Relaxed structures from a DFT study of the aqueous cleavage of the Si-P bond of Si(OH)3-PH2 (a cluster model of phosphorus-doped silicon) by water; 3 further explicit waters

They can include metastable forms and fragments. Learned potentials proposed many of the starting structures.

The reactants' complex (13 H, 7 O, 1 P and 1 Si atoms, singlet), relaxed in B3LYP-D4 in a continuum of water:
22
pbc="F F F"
O -1.466 -1.917 2.597
Si -0.856 -1.199 1.247
O 0.731 -0.901 1.513
O -1.772 0.148 1.116
P -1.047 -2.428 -0.638
O 0.299 0.22 -2.443
O 2.169 0.229 -0.473
O -0.981 1.966 -0.709
O 1.398 2.753 0.33
H -1.117 -2.785 2.849
H 1.294 -0.529 0.784
H -1.529 0.831 0.437
H -0.445 -3.601 -0.11
H -2.387 -2.839 -0.409
H -0.253 0.865 -1.942
H -0.139 -0.637 -2.29
H 1.594 0.17 -1.281
H 3.044 -0.103 -0.727
H -0.17 2.379 -0.311
H -1.571 2.696 -0.951
H 1.382 2.791 1.299
H 1.821 1.889 0.114

The products' complex (13 H, 7 O, 1 P and 1 Si atoms, singlet), relaxed in B3LYP-D4 in a continuum of water:
22
pbc="F F F"
O 0.401 -1.793 -0.057
Si -0.872 -1.026 -0.728
O -0.561 -0.474 -2.231
O -2.136 -2.063 -0.779
P -1.385 -0.467 3.431
O -1.346 0.268 0.175
O 1.504 1.304 -2.079
O 0.006 2.671 -0.281
O 2.744 -0.496 -0.398
H 1.296 -1.367 -0.147
H 1.888 1.814 -2.807
H -2.001 -2.942 -1.164
H -2.176 0.168 4.421
H -1.721 -1.794 3.801
H -0.551 1.883 -0.085
H -1.406 0.129 1.147
H 0.189 0.165 -2.327
H -0.168 -0.415 4.156
H 1.036 1.953 -1.491
H -0.607 3.328 -0.645
H 2.457 0.184 -1.053
H 3.408 -1.031 -0.86

An intermediate (13 H, 7 O, 1 P and 1 Si atoms, singlet), relaxed in B3LYP-D4 in a continuum of water:
22
pbc="F F F"
O -0.491 -0.678 0.24
Si 0.905 0.04 0.259
O 1.495 0.614 1.661
O 2.166 -0.633 -0.518
P 0.513 1.993 -0.978
O 1.497 -2.015 -2.708
O -2.315 0.091 2.012
O -1.103 -2.118 -1.908
O -0.371 1.376 3.422
H -1.676 -0.208 1.3
H 0.84 0.911 2.356
H 1.973 -1.167 -1.34
H 0.056 1.74 -2.282
H 1.605 2.858 -1.157
H 0.529 -2.133 -2.523
H 1.865 -2.912 -2.728
H -1.162 0.942 3.006
H -2.933 0.69 1.567
H -1.701 -1.591 -2.458
H -0.934 -1.561 -1.092
H -0.274 0.954 4.289
H -0.485 2.809 -0.42

An intermediate (13 H, 7 O, 1 P and 1 Si atoms, singlet), relaxed in B3LYP-D4 in a continuum of water:
22
pbc="F F F"
O 0.14 -0.033 -1.416
Si 0.098 1.267 -0.339
O -1.377 1.634 0.366
O 0.06 2.42 -1.624
P 2.077 1.935 0.571
O -2.08 -1.601 1.299
O 0.136 -0.138 1.07
O 2.019 -2 0.687
O -1.598 -2.156 -1.322
H 0.194 0.26 -2.339
H -1.845 2.345 -0.096
H 0.189 3.341 -1.359
H 1.963 3.317 0.27
H 1.65 2.054 1.918
H -2.042 -1.89 0.352
H -2.886 -1.067 1.371
H -0.725 -0.637 1.2
H 0.842 -0.83 0.941
H 2.516 -1.806 -0.124
H 2.689 -2.012 1.389
H -0.931 -1.429 -1.388
H -1.091 -2.975 -1.429

An intermediate (13 H, 7 O, 1 P and 1 Si atoms, singlet), relaxed in B3LYP-D4 in a continuum of water:
22
pbc="F F F"
O 2.973 1.379 -1.646
Si 1.555 1.123 -0.872
O 0.969 2.623 -0.642
O 1.844 0.25 0.469
P -1.726 2.163 0.995
O -0.343 -0.48 1.968
O -0.114 -2.396 -1.459
O -1.183 -2.534 0.782
O 0.504 0.21 -1.771
H 3.534 0.618 -1.856
H 0.073 2.671 -0.192
H 1.092 -0.035 1.043
H -2.222 3.058 1.984
H -2.976 1.995 0.335
H 0.157 -1.451 -1.601
H -0.27 -0.55 2.934
H 0.707 -2.914 -1.482
H -0.924 0.343 1.779
H -2.15 -2.492 0.675
H -0.734 -2.492 -0.185
H -0.878 -1.685 1.312
H 0.112 0.597 -2.569
